Computed values

According to rev-vdW-DF2, Ni2In-type AlZr2 has an energy of a I4/mcm polymorph relative to this structure of 0.047 eV/atom.